Calculated properties

Calculations on the (0001) surface plane of ReFe$_3$ intermetallic (P6$_3$/mmc) (6.0 Å thick film) with DFT (PBE) (remark: doubtful: it includes the strain energy of another functional's geometry) yield a surface energy per unit area of 3.0 J m⁻².
Calculations on Li$_2$MnFeV$_2$O$_8$ (C2/m) with DFT (PBEsol) yield an average nearest-neighbor distance of 1.790 Å, a lattice constant a of 8.491 Å, an angle between the a and c axes of the conventional cell of 90.21 degrees and a mean interatomic distance between manganese and its 6 nearest neighbouring atoms of 2.116 Å.